Q: What does rev-vdW-DF2 give for the reaction Ni(CH3C(CH2)CH3)(tmeda)Cl* → Ni(tmeda)Cl* + CH3C(CH2)CH3* on Al/Ni-terminated NiAl(110) (tmeda: tetramethylethylenediamine) (remark: further bonds break past the saddle)?
A: The Ni-C bond length in the transition state (breaking bond) is 2.52 Å, the imaginary frequency of the transition state (magnitude, rigid slab) is 53 cm^-1, the net charge on the adsorbate at the saddle point (Bader partitioning) is 0.08 e and the ΔZPE‡ (forward) is -0.03 eV.